Simulation summary

surface reaction SiF2_ads → SiF_ads + F_ads on CoSi(100), Co/Si termination
functional: harmonic transition-state theory on r²SCAN+rVV10//rev-vdW-DF2
remark: the same calculation in rev-vdW-DF2 missed its lab check on barriers; the slab's lower magnetic state isn't used
lg(k_fwd/s⁻¹) at 200 °C: 5.3
lg(k_fwd/s⁻¹) at 300 °C: 6.4
lg(k_fwd/s⁻¹) at 400 °C: 7.2
lg(k_rev/s⁻¹) at 300 °C, site-normalised, unit coverages: 10.7
log10 of the probability of reaction per surface impingement from the gas at 300 °C: 0.0

surface reaction NH3* + Br* → NH2* + HBr* on the Al-terminated Al3Ta(110) surface
functional: harmonic transition-state theory on optB88-vdW//rev-vdW-DF2
remark: the same calculation in rev-vdW-DF2 missed its lab check on barriers; a lower minimum lies just before the saddle
lg(kf/s⁻¹) at 200 °C, site-normalised, unit coverages: -1.6
lg(kf/s⁻¹) at 300 °C, site-normalised, unit coverages: 0.7
lg(kf/s⁻¹) at 400 °C, site-normalised, unit coverages: 2.4